First-principles data

## Sc3HfN (P-3m1)
r²SCAN results
G: 48 GPa
Young's modulus E: 122 GPa

## K6Ba2Pt15 (R-3m), interstitial H
r²SCAN results
remark: in a cell of 23 atoms
E_b of one added H atom: 0.58 eV
lattice volume expansion due to a single hydrogen interstitial: 2.7 Å^3

## Mg2SnSiAs4 (I-4), (102) surface plane
r2SCAN+rVV10 results
γ_surf: 0.83 J/m2

## Ir4GeSb3 (P21/m), (011) surface plane
r²SCAN results
work function φ: 4.84 eV

## Ni3PtN (Pm-3m)
PBEsol results
formation energy: -0.04 eV per atom

## Th3Ni3As4 (I-43d)
r2SCAN+rVV10 results
magnetic moment per atom: 0.00 μB/atom

## TiTa2W3Re4 (R-3m), (0001) surface plane
r²SCAN results
γ_surf: 3.57 J/m2

## Li4CaGd2Al2N6 (C2/m)
r²SCAN results
remark: the magnetic order is undecided
energetic preference for ferromagnetism over the lowest-lying alternative ordering: 0.0 meV per magnetic atom